Formula  Space group  Case  Method  Remark  Result
indium(III) fluoride (InF3)  R-3c, #167  -  DFT (r2SCAN)  doubtful  hole mass (harmonic mean over directions) 3.030 m_e
Cs4ZrSnI12  R-3m, #166  (11-20) in-plane biaxial strain of +1.5%  DFT-PBE  doubtful  hole mass (harmonic mean over directions) 1.035 m_e
cubic potassium tetrahydroborate  F-43m, #216  uniaxial strain ε = -1% along [110]  WC  -  hole mass (harmonic mean over directions) 1.427 m_e; energy relative to the unstrained cell 0.184 meV/atom; uniaxial stress, positive in tension -0.232 GPa
chalcopyrite ZnSnP2  I-42d  +0.8% biaxial strain in the (100) plane  DFT-PBEsol  -  hole mass (harmonic mean over directions) 0.134 m_e; energy relative to the unstrained cell 0.898 meV/atom; mean in-plane stress, positive in tension 0.844 GPa
Ba3P4  Fdd2, #43  at the lattice parameters of Sr3P4  TASK  -  hole mass (harmonic mean over directions) 0.677 m_e
rock-salt rubidium fluoride  -  biaxially strained by -3% in the (110) plane, cell otherwise fixed  PBE+D4  doubtful  hole mass (harmonic mean over directions) 2.668 m_e
Y2GaAlAs4  Cm, #8  -  DFT-PBE  -  hole mass (harmonic mean over directions) 1.270 m_e
CdZnPbGeO6  R3  -  DFT-PBEsol  doubtful  hole mass (harmonic mean over directions) 2.523 m_e
Ba2BiTaO6  Amm2, #38  -  DFT-PBEsol  doubtful  hole mass (harmonic mean over directions) 0.385 m_e
Zr2Se3Te  -  sheet  DFT-PBEsol  doubtful: the gap is so narrow that the bands may be inverted  hole mass (harmonic mean over directions) 0.226 m_e
ordered MoS0.5Se1.5  -  2D sheet, biaxial in-plane strain ε = -1.6%  GFN1-xTB (tight binding)  doubtful  hole mass (harmonic mean over directions) 1.111 m_e
ordered Ga0.5Al0.5N  P3m1, #156  -  DFT-PBE  -  hole mass (harmonic mean over directions) 0.657 m_e
TaNbV2O10  P4  -  DFT-PBE  doubtful  hole mass (harmonic mean over directions) 1.652 m_e
SnZnO2  P4mm, #99  -  DFT (LDA)  doubtful  hole mass (harmonic mean over directions) 1.055 m_e
MgZn2O3  Cm, #8  -  DFT (LDA)  -  hole mass (harmonic mean over directions) 0.689 m_e
Ag6AsPS6  R3, #146  uniaxial strain ε = +1.2% along [0001]  DFT-PBEsol  -  hole mass (harmonic mean over directions) 0.520 m_e; energy relative to the unstrained cell 0.078 meV/atom; uniaxial stress, positive in tension 0.127 GPa
In4AlP5  R3m  +2% uniaxial strain along [0001]  vdW-DF-cx  -  hole mass (harmonic mean over directions) 0.181 m_e
cubic caesium antimonide  -  -  DFT-PBE  -  hole mass (harmonic mean over directions) 0.763 m_e
ordered Hf0.5Ti0.5Cl4  P2, #3  -  PBE+D3(BJ)  doubtful  hole mass (harmonic mean over directions) 2.013 m_e
MgHgZn2Te4  P-4m2, #115  uniaxial strain ε = -0.75% along [100]  DFT-PBEsol  -  hole mass (harmonic mean over directions) 0.157 m_e
CdVAsO6  P-1  -  DFT (LDA)  doubtful  hole mass (harmonic mean over directions) 1.282 m_e
Pb3Zr2TiO9  Amm2, #38  (100) in-plane biaxial strain of -1.5%  r²SCAN+rVV10  -  hole mass (harmonic mean over directions) 0.571 m_e; energy relative to the unstrained cell 4.735 meV/atom; mean in-plane stress, positive in tension -3.842 GPa
ZnSc2S2Se2  Cmm2, #35  -  DFT-PBE  -  hole mass (harmonic mean over directions) 1.276 m_e
Cd3ZnSe4  P3m1  +4.5% uniaxial strain along [11-20]  DFT-PBEsol  -  hole mass (harmonic mean over directions) 0.167 m_e; energy relative to the unstrained cell 7.138 meV/atom; uniaxial stress, positive in tension 1.936 GPa
niobium oxide arsenate (NbAsO5)  Cc, #9  -  DFT-PBE  doubtful  hole mass (harmonic mean over directions) 8.224 m_e
gallium(III) oxide (Ga2O3)  Ia-3, #206  -  DFT-PBEsol  doubtful  hole mass (harmonic mean over directions) 1.919 m_e
GeSi11  P-4m2, #115  (001) in-plane biaxial strain of +2.4%  DFT (r2SCAN)  -  hole mass (harmonic mean over directions) 0.200 m_e; energy relative to the unstrained cell 12.59 meV/atom; mean in-plane stress, positive in tension 4.058 GPa
Sr2BrI3  P3m1  -  PBE+D3(BJ)  -  hole mass (harmonic mean over directions) 0.762 m_e; shear modulus (Hill average) 6.21 GPa; Young's modulus (Hill average) 16.07 GPa; elastic constant C11 25.25 GPa; elastic constant C12 9.76 GPa
Zn2InAl3O8  R-3m, #166  -  DFT-PBEsol  -  hole mass (harmonic mean over directions) 1.766 m_e; shear modulus (Hill average) 90.82 GPa; Young's modulus (Hill average) 233.5 GPa; elastic constant C11 308.9 GPa; elastic constant C12 112.0 GPa
CsMnCl3  R-3m  -  DFT (r2SCAN)  not the ground state; doubtful  hole mass (harmonic mean over directions) 1.462 m_e
beta-magnesium arsenide  P-3m1, #164  (10-10) in-plane biaxial strain of +2%  DFT-PBEsol  -  hole mass (harmonic mean over directions) 0.161 m_e; energy relative to the unstrained cell 4.325 meV/atom; mean in-plane stress, positive in tension 1.624 GPa
barium plumbate (BaPbO3)  Imma, #74  uniaxial strain ε = -0.5% along [100]  DFT (LDA)  -  hole mass (harmonic mean over directions) 1.541 m_e; energy relative to the unstrained cell 0.222 meV/atom; uniaxial stress, positive in tension -0.821 GPa